With r²SCAN, we obtain for TiMg$_{4}$N$_{4}$ (P$\bar{1}$, #2) an O$_{2}$ mass uptake (step 1) of 23.9 %.
Calculations on MgCr2As2 (P42/nmc) with r2SCAN+rVV10 yield an O$_{2}$ mass uptake (step 1) of 5.8 %.
Calculations on MoSeS (P-3m1) with r2SCAN+rVV10 yield an O$_{2}$ mass uptake (step 1) of 7.7 %.